{"compound": "1T-lithium titanium disulfide", "method": "GGA-PBE", "net magnetic moment μ [μB per atom]": 0.00}
{"compound": "Be4B (tetraberyllium boride)", "space_group": "P4/nmm", "method": "GGA-PBE", "net magnetic moment μ [μB per atom]": 0.00}